Calculated properties

| compound | space group | system | functional | atomic volume [Å^3/atom] |
|---|---|---|---|---|
| CaCu4P2 | R-3m | +0.5% biaxial strain parallel to (0001) | r2SCAN+D3(BJ)-ATM | 15 |